DFT results

1. vanadia (space group P21/c), 2D sheet, 1L: rVV10 ΔE_f -2.3 eV atom⁻¹
2. Nb2WCN2(11-20) slab (space group P-6m2), film 5.9 angstroms in thickness: DFT-HSE06 calculated energy gap 0.0 eV
3. Ag2In2STeSe2 (space group C2): PET-OMat-S (machine-learned potential) B_0 42 GPa
4. Ta2WMo2(010) slab (space group Fmm2), film 4.6 angstroms in thickness: MS0 DOS within ~0.2 eV of E_F 1.173 states/eV per atom
5. In3P2Sb (space group Cm), Pb(In) (site 6 of 6), site fraction 1/18: r²SCAN+SOC (remark: doubtful) substitution energy 1.3 eV
6. Rh8Sn(100) slab (space group I4/mmm), film 8.1 angstroms in thickness: optPBE-vdW DOS within ~0.2 eV of E_F 1.794 states/eV per atom
7. Cd2HgZnTe4 (space group P-42m), Te(i)⁰, 32 atoms per supercell: DFT-HSE06 maximum change in position of a host atom 1.438 angstrom
8. CaZn (space group Pm-3m): DFT-r2SCAN average volume per atom 24 Å³ per atom
9. Li4CuNCl2(100) slab (space group Immm), film 9.0 angstroms in thickness: DFT-r2SCAN surface energy per unit area 1.0 J/m2
10. Rb2TiBr6 (space group Fm-3m): vdW-DF average volume per atom 35 Å³ per atom
11. LaNiO3 (space group R-3c), Ru substituting for Ni, 12.5% Ru: r²SCAN+rVV10 spin polarisation in the vicinity of the Fermi level 35.50 %, total magnetic moment per cell 12 μ_B, highest spin magnetic moment among all atomic sites 1.763 μ_B
12. K4Zn2PbSn (space group Amm2): DFT-PBEsol average volume per atom 35 Å³ per atom
13. Mn2CoB2 (space group Cmmm): MACE-MPA-0 (machine-learned potential) arithmetic mean of the Voigt and Reuss shear moduli 161.2 GPa, Hill Young's modulus E_H 371.2 GPa, Voigt-Reuss-Hill Poisson ratio ν_VRH 0.151
14. Sc3RhNi2 (space group P4/mmm): DFT-r2SCAN ΔE_f -0.7 eV atom⁻¹
15. CaZn2GaAl(100) slab (space group Imm2), film 12.2 angstroms in thickness: vdW-DF-cx (remark: doubtful) DOS within ~0.2 eV of E_F 0.413 states/eV per atom
16. mcbirneyite (copper(II) orthovanadate), Fe(V), site fraction 1/4: SCAN+rVV10 total magnetic moment per cell 7 μ_B, highest spin magnetic moment among all atomic sites 0.882 μ_B
17. vanadium metal, (0001)-cut slab, ~11 Å thick, outermost V replaced by Nb: DFT-r2SCAN E_vac − E_F 3.3 eV
18. Y3BiO3 (space group P-1), S(O) (site 3 of 3), site fraction 1/12: DD-r²SCANH calculated largest gap near E_F 0.947 eV, calculated energy gap between occupied and unoccupied states 0.947 eV
19. CaCoSi(100) slab (space group P4/nmm), film 17.4 angstroms in thickness: DFT-PBEsol E_vac − E_F 3.4 eV
20. KCuFCl2(100) slab (space group I4/mcm), film 3.5 angstroms in thickness: SevenNet-l3i5 (machine-learned potential) surface energy per unit area 0.1 J/m2
21. CaPdCuGa (space group R3m), V(Pd)⁰, 32 atoms per supercell: DFT-r2SCAN mean radial displacement of the defect's first coordination shell (positive outward) -0.017 angstrom, maximum change in position of a host atom 0.155 angstrom
22. V2Al3 (space group P4/m), In(Al) (next to 6 Al and 6 V), site fraction 1/18: PET-MAD-S 1.6 (machine-learned potential) substitution energy 1.0 eV
23. MoCoNi2Si5 (space group Imm2), (010) surface, 5.7 Å film: r²SCAN+rVV10 E_vac − E_F 4.8 eV
24. NbCo (space group Pnma): DFT-PBEsol average volume per atom 14 Å³ per atom
25. CdZn7S7Se (space group Pm), V(S)⁰ (site 7 of 7), 32-atom cell, chemical potentials of the pure elements: PBEsol+D3(BJ) (remark: doubtful: it includes the strain energy of another functional's geometry) formation energy 4.4 eV
26. Cu2Al2SSe3 (space group C2), Co substituting for Cu, 8.33% Co: DFT (LDA) calculated energy gap between occupied and unoccupied states 0.163 eV
27. chalcopyrite zinc tin diarsenide, Si(Sn), site fraction 1/8: DFT-HSE06 calculated largest gap near E_F 0.819 eV, calculated energy gap between occupied and unoccupied states 0.819 eV [expt.: undoped ZnSnAs2 (chalcopyrite, I-42d): band gap = 0.73 eV (300 K)]
28. magnesium tetraboride (space group Pnma), Pd(Mg), site fraction 1/8: PET-OMat-S (machine-learned potential) substitution energy 1.2 eV
29. Pt2Al3 (space group P-3m1), Zr(Pt), site fraction 1/18: DFT-r2SCAN substitution energy 4.7 eV
30. U2Ni2Sn (space group P4/mbm): DFT (LDA) DOS within ~0.2 eV of E_F 1.902 states/eV per atom, spin polarisation in the vicinity of the Fermi level 42.11 %, highest spin magnetic moment among all atomic sites 0.588 μ_B
31. MoPt2Se5Te (space group Cm): MS-B86bl calculated energy gap 0.2 eV
32. YbMgSn (space group P31m): DFT-r2SCAN a-axis lattice constant 7.571 angstrom, cell length c 4.677 angstrom